compound  system  theory  remark  result
decomposition of surface-bound MoCl5 to surface-bound MoCl4 and Cl on Mo(321) with 16.2 coadsorbed B atoms per nm²  lateral cell area: 1.11 nm²  harmonic transition-state theory on optB88-vdW//rev-vdW-DF2  the same calculation in rev-vdW-DF2 missed its lab check on clean surfaces' barriers; it may split as it lands; the search may have missed a lower arrangement of the layer; may be too fast, as any rise to the separated fragments isn't counted  log10 of the forward rate constant in s⁻¹ (200 °C) 10.8; log10 of the forward rate constant in s⁻¹ (300 °C) 11.1; log10 of the forward rate constant in s⁻¹ (400 °C) 11.4
reaction Hf(CH3)Cp2* → Hf(CH3)(Cp)* + (Cp)* on Si-terminated HfSi(210) (axes b < c < a)  -  harmonic transition-state theory on rev-vdW-DF2  this method missed its lab check on barriers  log10 of the forward rate constant in s⁻¹ (200 °C) 9.6; log10 of the forward rate constant in s⁻¹ (300 °C) 10.1; log10 of the forward rate constant in s⁻¹ (400 °C) 10.5; log10 of the backward rate constant in s⁻¹ (300 °C, per site at unit coverages) 5.4
SiH3Cl* → SiH3* + Cl* on I-precovered, Si-terminated tetragonal MoSi2(112) (5.6 I/nm²)  lateral cell area: 1.24 nm²  harmonic transition-state theory on optB88-vdW//rev-vdW-DF2  the same calculation in rev-vdW-DF2 missed its lab check on clean surfaces' barriers; the surface itself rearranges; the barrier may be too high, as the path starts above the reactants' lowest state; the layer rearranges into a higher form than its reference, and a lower one may exist; the search may have missed a lower arrangement of the layer  log10 of the forward rate constant in s⁻¹ (200 °C) -5.1; log10 of the forward rate constant in s⁻¹ (300 °C) -2.3; log10 of the forward rate constant in s⁻¹ (400 °C) -0.3; log10 of the backward rate constant in s⁻¹ (300 °C, per site at unit coverages) 2.7
reaction Ti(CH3CH(CH3)O)2* → Ti(CH3CH(CH3)O)(CH3C(CH3)O)* + H* on Si/Ti-terminated C54-TiSi2(131) (axes a < b < c)  -  harmonic transition-state theory on rev-vdW-DF2  this method missed its lab check on barriers; the barrier may be too low, as DFT didn't follow the whole path  log10 of the forward rate constant in s⁻¹ (200 °C) 4.1; log10 of the forward rate constant in s⁻¹ (300 °C) 5.6; log10 of the forward rate constant in s⁻¹ (400 °C) 6.6; log10 of the backward rate constant in s⁻¹ (300 °C, per site at unit coverages) 8.3